Calculated properties

ordered NaLiMg₀.₅Zn₀.₅Te₂ in Cm, no. 8 | PBEsol | enthalpy of formation -0.8 eV atom⁻¹
Au6Ag5Cu in Immm | PBEsol | enthalpy of formation 0.0 eV atom⁻¹
Tl₃AgNa₂S₆ in C2/m, no. 12 | PBEsol+D3(BJ) (remark: doubtful: it includes the strain energy of another functional's geometry) | enthalpy of formation -0.5 eV atom⁻¹
SnCu₅ in R32, no. 155 | r2SCAN+SOC | enthalpy of formation 0.0 eV atom⁻¹
Nb2SC MAX phase in P63/mmc | r2SCAN | enthalpy of formation -1.0 eV atom⁻¹
Ni₂AgCuBa₂F₁₂ in C2, no. 5 | PBEsol | enthalpy of formation -2.3 eV atom⁻¹
Al₃CuMg₃Ge₂ in P6̄2m, no. 189 | PET-OMat-S (machine-learned potential) | enthalpy of formation -0.2 eV atom⁻¹
TeAsI in P2₁/m, no. 11 | r2SCAN+rVV10+SOC (remark: doubtful: it includes the strain energy of another functional's geometry) | enthalpy of formation -0.2 eV atom⁻¹
Ga₂NiRhSr in I4̄m2, no. 119 | r2SCAN | enthalpy of formation -0.6 eV atom⁻¹
NbHf₄C₅ in I4/m, no. 87 | r2SCAN | enthalpy of formation -1.1 eV atom⁻¹
TiMoSeTe3 in C2/m | HSE06 (remark: doubtful: it includes the strain energy of another functional's geometry) | enthalpy of formation -0.6 eV atom⁻¹
Ga₈Pd₄Y in I4/mmm, no. 139 | r2SCAN | enthalpy of formation -0.6 eV atom⁻¹
Pb4SnS5 in I4/m | r2SCAN+rVV10 | enthalpy of formation -0.7 eV atom⁻¹
Ag₄La₅ in C2/m, no. 12 | r2SCAN+D3(BJ)+SOC (remark: doubtful: it includes the strain energy of another functional's geometry) | enthalpy of formation -0.2 eV atom⁻¹
SnWS₂Te₂ in Cm, no. 8 | r2SCAN+rVV10 | enthalpy of formation -0.2 eV atom⁻¹
Ru₄ScZr₅Mg₂ in I4/mmm, no. 139 | PET-MAD-S 1.6 (machine-learned potential) | enthalpy of formation -0.4 eV atom⁻¹
Hf4GeSi in I422 | PBEsol | enthalpy of formation -0.8 eV atom⁻¹
Na2H6PtO6 in P-3 | r2SCAN+rVV10 (remark: doubtful: it includes the strain energy of another functional's geometry) | enthalpy of formation -1.2 eV atom⁻¹
Mg4Ag5Zn in P4/mmm | HSE06 (remark: doubtful: it includes the strain energy of another functional's geometry) | enthalpy of formation -0.2 eV atom⁻¹
CrRh5 in Cm | MS-PBEl (remark: doubtful: it includes the strain energy of another functional's geometry) | enthalpy of formation 0.0 eV atom⁻¹
SrCaPt2Al6 in Amm2 | LDA (remark: doubtful: it includes the strain energy of another functional's geometry) | enthalpy of formation -0.7 eV atom⁻¹
Al₂Mg₆Ba in P4/mmm, no. 123 | r2SCAN+SOC (remark: doubtful: it includes the strain energy of another functional's geometry) | enthalpy of formation -0.1 eV atom⁻¹
NiCo₂Ti₂Si₄ in P3̄m1, no. 164 | PET-OMat-S (machine-learned potential) | enthalpy of formation -0.5 eV atom⁻¹
Tl₂KF₇ in Cmmm, no. 65 | vdW-DF2 (remark: doubtful: it includes the strain energy of another functional's geometry) | enthalpy of formation -2.1 eV atom⁻¹
ZnMg₂Si in Amm2, no. 38 | PET-OMAD-S (machine-learned potential) | enthalpy of formation -0.1 eV atom⁻¹
ZrCu₂S₃ in P2₁/m, no. 11, nanosheet, 1-layer-thick film | rVV10 | enthalpy of formation -0.8 eV atom⁻¹
InAgRbCl₆ in C2, no. 5 | r2SCAN | enthalpy of formation -1.3 eV atom⁻¹
TaNb3P4 in Cm | PBEsol | enthalpy of formation -0.8 eV atom⁻¹
IrBaGeO₆ in P312, no. 149 | r2SCAN (remark: not the ground state) | enthalpy of formation -1.7 eV atom⁻¹
WNb₂Si₂ in P4/mbm, no. 127 | BEEF-vdW (remark: doubtful: it includes the strain energy of another functional's geometry) | enthalpy of formation -0.5 eV atom⁻¹
ZrRhAg2 in I4/mmm | HSE06 (remark: doubtful: it includes the strain energy of another functional's geometry) | enthalpy of formation -0.4 eV atom⁻¹
ordered Ta₀.₅Nb₂.₅Co₂Cu in I4/mmm, no. 139 | MACE-MPA-0 (machine-learned potential) | enthalpy of formation 0.0 eV atom⁻¹